compound & symmetry & case & method & remark & result \\
\hline
TlZnI3 & C2/m & - & LDA & - & formation enthalpy -0.8 eV atom⁻¹ \\
Hf4Mo & C2/m & - & mBEEF & - & density of electronic states g(E) within roughly 0.2 eV on either side of the Fermi level 0.993 states/eV per atom \\
ZrTi2Mo & P4/mmm & - & LDA & - & reflectance R at λ = 589 nm 60.24 %; refractive index n (λ = 589 nm) 3.403; optical constant k at λ = 589 nm 3.853; refractive index n (λ = 193 nm) 0.882; optical constant k at λ = 193 nm 2.238 \\
C3Cl6 & P-1 & - & vdW-DF2 & - & calculated min. direct gap 3.277 eV \\
Rb2CuAuCl2Br4 & I4/mmm & P = 1.5 GPa & SevenNet-l3i5 (machine-learned potential) & - & cell volume per atom 29 Å^3/atom \\
HfTiSi4 & F222 & under biaxial strain of -2.4% in the (001) plane & GGA-PBEsol & - & density of electronic states g(E) within roughly 0.2 eV on either side of the Fermi level 0.340 states/eV per atom; average in-plane normal stress (+ tensile, − compressive) -9.647 GPa \\
Ni2AgSn6 & C2/m & under biaxial strain of +1.5% in the (001) plane & r²SCAN & - & maximum first-shell Ni–neighbour separation r_max 2.867 Å; ε_zz (z normal to the (001) plane) -1.532 % \\
Mg3S2Se & P63mc & P = 2 GPa & TM & - & median ħω of optical transitions 6.918 eV \\
MgZrN2 & P3m1 & - & PET-MAD-S 1.6 (machine-learned potential) & - & single-crystal elastic constant C44 35.86 GPa; Poisson's ratio ν_H in the Hill approximation 0.308; longitudinal acoustic velocity (polycrystalline average) 7.450 km s⁻¹; transverse wave speed c_T in a polycrystalline solid 3.924 km s⁻¹; θ_D from the mean sound velocity 559.8 K \\
Ag4CuAuNb2Te8 & I-4m2 & - & v2-sregTM & - & calculated bandgap energy 1.1 eV \\
EuPtGe3 & I4mm & - & GGA-PBEsol & - & density of electronic states g(E) within roughly 0.2 eV on either side of the Fermi level 0.786 states/eV per atom; spin polarisation near the Fermi level 59.02 %; highest spin magnetic moment among all atomic sites 6.518 μ_B \\
Mn2Co3Al & Cmmm & +0.5% uniaxial strain parallel to [001] & PET-OMat-S (machine-learned potential) & - & strain energy per atom 0.150 meV per atom; σ (uniaxial, tension positive) 0.813 GPa \\
TaNiPt & C2/m & +3% biaxial strain in the (001) plane, other dimensions held & GGA-PBEsol & - & density of electronic states g(E) within roughly 0.4 eV on either side of the Fermi level 0.536 states/eV per atom; strain energy per atom 44.29 meV per atom; average in-plane normal stress (+ tensile, − compressive) 15.03 GPa \\
Pb2AlNbO6 & Fm-3m & - & r²SCAN & doubtful & average electron effective mass 0.67 m₀ \\
Ca5Cd4Al & P4/mmm & - & r²SCAN+SOC & - & formation enthalpy -0.3 eV atom⁻¹ \\
SrAg2Te2 & C2/c & - & evGW0@r²SCAN & - & calculated min. direct gap 2.079 eV \\
Cs2CdS2 & Ibam & - & SevenNet-0+D3(BJ) (machine-learned potential) & - & formation enthalpy -1.1 eV atom⁻¹ \\
orthorhombic BaSi2 & Pnma & +3.6% biaxial strain in the (100) plane & r²SCAN & doubtful & average electron effective mass 0.48 m₀ \\
GeCO4 & I-4 & - & QSGW & - & strong-absorption edge at α = 10 × 10⁴ cm⁻¹ 10.15 eV; reflectance R at λ = 589 nm 5.044 %; refractive index n (λ = 589 nm) 1.579; optical constant k at λ = 589 nm 0.000; refractive index n (λ = 193 nm) 1.671; optical constant k at λ = 193 nm 0.000 \\
C2H8N2 & P21/c & at 2 GPa & r²SCAN & doubtful & directionally averaged hole effective mass (harmonic mean) 1.087 m₀ \\
Ag7In3 & C2/m & - & LDA & - & calculated bandgap energy 0.0 eV \\
AuNi2InSn4 & P-3m1 & - & HSE & - & calculated bandgap energy 0.0 eV \\
Au2WS4 & I-42m & - & LDA & - & bulk modulus B_0 43 GPa \\
Pb6SSe3Te2 & P3m1 & - & GGA-PBEsol & - & cell volume per atom 29 Å^3/atom \\
VZr3S7Se & P3m1 & - & rVV10 & - & magnetic moment 0.1 Bohr magnetons per atom \\
MoPdGe2Si2 & R-3m & - & r²SCAN-L & doubtful: it includes the strain energy of another functional's geometry & formation enthalpy 0.1 eV atom⁻¹ \\
ScFeAl2 & Cmcm & no spin & GGA-PBEsol & - & a-axis lattice constant 3.810 Å; b-axis length 9.355 Å; lattice parameter c 7.022 Å; mass density 4.107 g/cm3; ⟨d_NN⟩ 2.500 Å \\
Ga2Te5 & C2/c & - & HLE16 & doubtful & average electron effective mass 0.78 m₀ \\
Ge5Te7 & C2/m & lattice parameters set to Ge5Se7 values & r²SCAN & - & calculated bandgap energy 0.0 eV \\
Ta2MoSi2C5 & P3m1 & P3m1 order with 21% unlike pairs & rMS-RPBEl & - & density of electronic states g(E) within roughly 0.4 eV on either side of the Fermi level 0.394 states/eV per atom \\
Mo2Co3Ni3 & P-6m2 & lattice parameters set to Mo2Ru3Ni3 values & r²SCAN-L & - & density of electronic states g(E) within roughly 0.2 eV on either side of the Fermi level 1.181 states/eV per atom \\
K2SI3Br3 & Fmm2 & +1.6% biaxial strain in the (001) plane & GGA-PBEsol & - & strain energy per atom 0.784 meV per atom; average in-plane normal stress (+ tensile, − compressive) 0.230 GPa \\